Simulation summary

amorphous ternary oxide containing indium and zinc in a mole ratio of 1 to 5, Zn atom (bonded to 4 O; 2.74 Å from the defect) at interstitial H (charge +1; as a hydroxyl; nearest metals Zn at 2.4 Å, Zn at 2.4 Å, Zn at 2.5 Å, In at 2.7 Å and Zn at 2.7 Å) / LAK on r2SCAN geometries (remark: such values missed their lab check; a learned potential made the glass) / ⁶⁷Zn quadrupolar coupling constant C_Q 13.0 MHz
amorphous ternary oxide containing indium and zinc in a mole ratio of 1 to 3, Zn atom (bonded to 4 O; 2.75 Å from the defect) at an O vacancy holding one H (charge -1; as H on metal; the missing O was bonded to 3 In and 1 Zn; nearest metals In at 1.6 Å, In at 2.0 Å, Zn at 2.3 Å, In at 2.7 Å and In at 3.6 Å) / r²SCAN (remark: such values missed their lab check; a learned potential made the glass; it may ionize in a larger cell; metals trap two of the electrons, and in HSE06 such forms are almost never as stable as charge +1) / ⁶⁷Zn quadrupolar coupling constant C_Q 31.9 MHz / η$_Q$ 0.27
amorphous InGaZnO4 (cooled at 3 K/ps), Zn atom (with a share of the trapped electrons; neighbours O at 1.98, 2.06 and 2.13 Å; nearest metal Ga at 2.44 Å; 1.72 Å from the defect) at an O vacancy holding one H (charge -1; as H on metal; the missing O was bonded to 2 Ga and 2 Zn; nearest metals Ga at 1.6 Å, Zn at 1.7 Å, Zn at 2.0 Å, Ga at 2.5 Å and Zn at 3.4 Å) / HSE06 on r2SCAN geometries (remark: such values missed their lab check; a learned potential made the glass; it may ionize in a larger cell; metals trap two of the electrons, and in HSE06 such forms are almost never as stable as charge +1) / ⁶⁷Zn quadrupolar coupling constant C_Q 21.0 MHz / η$_Q$ 0.12
amorphous ternary oxide containing gallium and zinc in a mole ratio of 1 to 1, Zn atom (with a share of the trapped electrons; neighbours O at 1.92, 2.04 and 2.37 Å; nearest metal Ga at 2.51 Å; 3.38 Å from the defect) at interstitial H (charge -1; as a hydroxyl; nearest metals Zn at 2.5 Å, Ga at 2.5 Å, Zn at 2.5 Å, Ga at 2.6 Å and Ga at 3.0 Å) / r²SCAN (remark: such values missed their lab check; a learned potential made the glass; metals trap two of the electrons; includes a lasting rearrangement of the glass) / ⁶⁷Zn quadrupolar coupling constant C_Q 30.4 MHz / η$_Q$ 0.78
amorphous phase of In-Ga-Zn-O with 1:3:6 cation stoichiometry, Zn atom (bonded to 4 O; 1.85 Å from the defect) at an O vacancy (charge 0; the missing O was bonded to 1 Ga and 3 Zn; nearest metals Ga at 1.4 Å, Zn at 1.7 Å, Zn at 1.8 Å, Zn at 2.5 Å and Zn at 3.5 Å) / r²SCAN (remark: such values missed their lab check; a learned potential made the glass) / ⁶⁷Zn quadrupolar coupling constant C_Q 23.2 MHz / η$_Q$ 0.22
amorphous ternary oxide containing gallium and zinc in a mole ratio of 1 to 2, Zn atom (bonded to 5 O; 3.97 Å from the defect) at an O vacancy (charge 0; the missing O was bonded to 3 Ga; nearest metals Ga at 1.4 Å, Ga at 1.7 Å, Ga at 2.4 Å, Zn at 3.4 Å and Zn at 3.7 Å) / r²SCAN (remark: such values missed their lab check; a learned potential made the glass; includes a lasting rearrangement of the glass) / ⁶⁷Zn quadrupolar coupling constant C_Q 29.0 MHz / η$_Q$ 0.45
amorphous phase of In-Ga-Zn-O with 2:1:3 cation stoichiometry, Zn atom (bonded to 4 O at 1.92 to 2.04 Å), non-defective cell, melt-quench realization 6 / r²SCAN (remark: such values missed their lab check; a learned potential made the glass) / ⁶⁷Zn quadrupolar coupling constant C_Q -16.9 MHz / η$_Q$ 0.54
amorphous ternary oxide containing indium and zinc in a mole ratio of 1 to 2, Zn atom (bonded to 4 O at 1.98 to 2.04 Å) (the lower in coupling of 2 such), non-defective cell, melt-quench realization 7 / r²SCAN (remark: such values missed their lab check; a learned potential made the glass) / ⁶⁷Zn quadrupolar coupling constant C_Q -14.1 MHz / η$_Q$ 0.43
amorphous ternary oxide containing gallium and zinc in a mole ratio of 1 to 5, Zn atom (bonded to 3 O; to 4 O without the defect; 3.14 Å from the defect) at an O vacancy holding one H (charge -1; as H on metal; the missing O was bonded to 1 Ga and 2 Zn; nearest metals Ga at 1.5 Å, Zn at 1.5 Å, Zn at 1.9 Å, Zn at 3.1 Å and Zn at 3.2 Å) / r²SCAN (remark: such values missed their lab check; a learned potential made the glass; it may ionize in a larger cell; metals trap two of the electrons, and in HSE06 such forms are almost never as stable as charge +1) / ⁶⁷Zn quadrupolar coupling constant C_Q 47.1 MHz / η$_Q$ 0.51
amorphous ternary oxide containing gallium and zinc in a mole ratio of 2 to 1, Zn atom (bonded to 4 O; 3.44 Å from the defect) at an O vacancy (charge 0; the missing O was bonded to 2 Ga and 1 Zn; nearest metals Ga at 1.6 Å, Zn at 1.8 Å, Ga at 2.3 Å, Ga at 2.5 Å and Zn at 3.4 Å) / r²SCAN (remark: such values missed their lab check; a learned potential made the glass) / ⁶⁷Zn quadrupolar coupling constant C_Q -24.3 MHz / η$_Q$ 0.39
amorphous In-Ga-Zn oxide (In:Ga:Zn = 1:4:1), Zn atom (bonded to 4 O; 3.65 Å from the defect) at an O vacancy with one H 3.1 Å away (charge -1; as H on metal; the missing O was bonded to 3 Ga; the metals nearest to the vacant site are Ga at 1.6 Å, Ga at 2.3 Å, Ga at 2.6 Å, Ga at 3.0 Å and Zn at 3.2 Å) / HSE06 on r2SCAN geometries (remark: such values missed their lab check; a learned potential made the glass; it may ionize in a larger cell; metals trap two of the electrons, and in HSE06 such forms are almost never as stable as charge +1; includes a lasting rearrangement of the glass) / ⁶⁷Zn quadrupolar coupling constant C_Q -11.2 MHz
amorphous phase of In-Ga-Zn-O with 1:2:1 cation stoichiometry, Zn atom (bonded to 4 O; 2.57 Å from the defect) at interstitial H (charge +1; as a hydroxyl; nearest metals Ga at 2.5 Å, Zn at 2.5 Å, Zn at 2.6 Å, In at 2.8 Å and Ga at 3.0 Å) / LAK on r2SCAN geometries (remark: such values missed their lab check; a learned potential made the glass) / ⁶⁷Zn quadrupolar coupling constant C_Q -24.3 MHz
amorphous phase of In-Ga-Zn-O with 1:1:4 cation stoichiometry, Zn atom (bonded to 4 O; 3.21 Å from the defect) at interstitial H (charge -1; as a hydroxyl; nearest metals Zn at 2.3 Å, Zn at 2.5 Å, Zn at 2.5 Å, Zn at 2.6 Å and Zn at 2.9 Å) / HSE06 on r2SCAN geometries (remark: such values missed their lab check; a learned potential made the glass; metals trap two of the electrons, and in HSE06 such forms are almost never as stable as charge +1; includes a lasting rearrangement of the glass) / ⁶⁷Zn quadrupolar coupling constant C_Q 11.5 MHz
amorphous ternary oxide containing indium and zinc in a mole ratio of 2 to 1, Zn atom (bonded to 4 O; to 5 O without the defect; 3.23 Å from the defect) at interstitial H (charge -1; as a hydroxyl; nearest metals Zn at 2.4 Å, Zn at 2.7 Å, Zn at 2.7 Å, In at 2.8 Å and In at 2.9 Å) / HSE06 on r2SCAN geometries (remark: such values missed their lab check; a learned potential made the glass; it may ionize in a larger cell; metals trap two of the electrons, and in HSE06 such forms are almost never as stable as charge +1; includes a lasting rearrangement of the glass) / ⁶⁷Zn quadrupolar coupling constant C_Q -17.2 MHz
amorphous phase of In-Ga-Zn-O with 5:1:6 cation stoichiometry, Zn atom (bonded to 5 O at 1.94 to 2.33 Å), non-defective cell, melt-quench realization 5 / r²SCAN (remark: such values missed their lab check; a learned potential made the glass) / ⁶⁷Zn quadrupolar coupling constant C_Q -23.0 MHz / η$_Q$ 0.61